First-principles data

formula; case; functional; remark; electron barrier [eV]; hole barrier [eV]
MoP (10-10) contact to Si2CN4 (100); -; r2SCAN+rVV10 with HSE06 band edges; this method failed a lab check: a barrier's change between two metals on one substrate; 3.26; 2.51
Pt-for-Co substitution at the CoSi2/Si interface, CoSi2(110) ∥ Si(110); 1.59×10¹⁴ per cm²; HSE06; "an idealized interface; the same calculation in r2SCAN failed its lab check"; 0.44; 0.71